Computed values

Formula, Space group, System, Method, Result
Hf2RePt, P4/mmm, -, DFT (r2SCAN), volumetric mass density 17.31 g/cm^3; average distance from each atom to its closest neighbor 2.834 Å; cell length a 3.328 Å; lattice parameter c 6.393 Å; avg. NN distance at the Re site (8 neighbors) 2.824 Å
ordered GaTe0.5S0.5, P-6m2, P3m1 order with 0% unlike pairs, HSE06+D3, volumetric mass density 4.728 g/cm^3; average distance from each atom to its closest neighbor 2.464 Å; cell length a 3.839 Å; lattice parameter c 32.93 Å
UPTe, P4/nmm, -, DFT-PBEsol, volumetric mass density 9.771 g/cm^3; average distance from each atom to its closest neighbor 2.861 Å; cell length a 4.085 Å; lattice parameter c 8.076 Å; avg. NN distance at the Te site (5 neighbors) 3.152 Å
Ni8Li3ZnGe4, I4/mmm, -, DFT-PBEsol, volumetric mass density 7.562 g/cm^3; average distance from each atom to its closest neighbor 2.447 Å; cell length a 5.882 Å; lattice parameter c 10.74 Å; avg. NN distance at the Ni site (14 neighbors) 2.640 Å